Computed values

## ZnGaInO4 (space group P2/m, no. 10), Hf–O complex (Hf_In–O_i), Ga and Zn ordered in rows, charge +2, spin 1/2, on the In site with 6 O at a mean 2.19 Å, about Cs symmetry, nucleus: Hf with 7 O at 2.04 to 2.30 Å, part of the defect, 2.3 Å from the atom with the most spin
HSE06 results
net spin on the atom (in its Voronoi cell): -0.005 electrons
net d spin on the atom (in its PAW sphere): -0.005 electrons